{"formula": "nitrided SiO2 on Si(001)", "case": "O atom (bonded to 2 Si at 1.62 to 1.63 Å with an angle of 129°; 3.4 Å from the defect's centre; 2.0 Å into the amorphous SiO2 from the interface) at a Si dangling bond (backed by three Si) with added F (charge 0; 0.6 Å into the Si from the interface) in a stack", "xc": "PBEsol ΔSCF on HSE06 geometries", "remark": "atoms' shifts narrowly missed their lab check; one small model of the interface", "O 1s binding energy shift with respect to the same atom without the defect [eV]": -0.09, "O 1s core-level shift in the initial-state approximation, with respect to the same atom in the absence of the defect [eV]": -0.13, "screening part of the defect-induced O 1s core-level shift (same atom, with vs. without the defect) [eV]": 0.04}
{"formula": "non-crystalline In–Ga–Zn oxide with [In]:[Ga]:[Zn] = 1:3:2", "case": "In atom (bonded to 5 O; 2.67 Å from the defect) at interstitial H (charge +1; as a hydroxyl; nearest metals Ga at 2.4 Å, In at 2.7 Å, In at 2.7 Å, Ga at 3.0 Å and Zn at 3.3 Å)", "xc": "LAK on r²SCAN geometries", "remark": "such values missed their lab check, which had only other elements; a learned potential made the glass; the sign means little, as η is near 1", "¹¹⁵In quadrupolar coupling constant C_Q [MHz]": -168}